Task: estimate the GGA-PBEsol result for Zr₃CuAu₂Ga₃Sn₃ (space group P1̄) ((010)-plane biaxial strain: -1%).
Answer: mean atomic volume 18.2 Å3/atom

Task: estimate the r²SCAN result for CsNa2Au3Br6 (space group C2/m) (remark: without LO-TO splitting).
Answer: maximum zone-center phonon frequency (no LO-TO splitting) 248 cm⁻¹

Q: What does PBEsol+U give for CuBTeSe (space group Cc)?
A: The bulk elastic modulus is 84 GPa.

Q: What does r²SCAN give for Ta4Ti2C3 (space group P3m1)?
A: The mean atomic volume is 13.6 Å3/atom.

Q: What does TPSS give for BaSr2CaO4 (space group Cmmm)?
A: The m_h* (harmonic average over directions) is 1.039 m0 and the mixing energy relative to BaSr₃O₄ and BaCa₃O₄ in the Cmmm structure is -2.549 meV/atom.

Q: What does r²SCAN+D3(BJ)-ATM give for BaVBiO₆ (space group P312)?
A: The theoretical bandgap energy is 1.27 eV.

Q: What does r²SCAN give for TiCu3 (space group Pmmn) (-1% uniaxial strain along [010]) (remark: without LO-TO splitting)?
A: The maximum zone-center phonon frequency (no LO-TO splitting) is 277 cm⁻¹.

Q: What does HSEsol give for Sr₂La₄Pd₃Pt₃ (space group I4/mmm)?
A: The electronic DOS in a window of about ±0.4 eV centered on the Fermi energy is 0.473 states/eV per atom.

Task: estimate the OFR2 result for ScCu4In (space group F-43m) (+2.4% uniaxial strain along [001]).
Answer: mean atomic volume 14.3 Å3/atom

Q: What does GGA-PBEsol give for ScPdIn₅ (space group P4/mmm)?
A: The elastic stiffness coefficient c33 is 120.3 GPa, the elastic stiffness coefficient c44 is 23.29 GPa, the ν_VRH is 0.333, the longitudinal acoustic velocity (polycrystalline average) is 3.772 km/s, the transverse acoustic velocity v_T in polycrystalline form is 1.887 km/s and the Debye temperature from elastic constants is 225.6 K.

Q: What does vdW-DF3-opt2 give for Hg₄Ag₃ (space group I4/mmm)?
A: The electronic DOS in a window of about ±0.2 eV centered on the Fermi energy is 0.310 states/eV per atom.

Task: estimate the SCAN result for Sc₃TiZn₄ (space group P4/mmm) (remark: doubtful: it includes the strain energy of another functional's geometry).
Answer: E_form -0.41 eV per atom

Q: What does PET-OMat-S (machine-learned potential) give for La₂Cr₂O₃S₂ (space group I4/mmm) (remark: not the ground state)?
A: The lowest zone-centre optic mode frequency (negative when imaginary) is -33.88 cm⁻¹.

Q: What does GGA-PBEsol give for LiZnP (space group P4/nmm)?
A: The m_h* (harmonic average over directions) is 0.321 m0, the Hill-averaged shear modulus G_H is 27.27 GPa, the isotropic Young's modulus in the Voigt–Reuss–Hill (VRH) scheme is 70.19 GPa, the elastic stiffness coefficient c11 is 140.3 GPa and the elastic stiffness coefficient c12 is 6.96 GPa.

Task: estimate the DFT-LDA result for Mo₄STe₇ (space group P3m1) (uniaxial strain ε = -2% along [0001]).
Answer: E_strained − E_unstrained 2.056 meV/atom and uniaxial stress (+ tensile, − compressive) -1.306 GPa

Q: What does HSE give for Mg₂HfZrRh₄ (space group P4/mmm)?
A: The theoretical bandgap energy is 0.00 eV.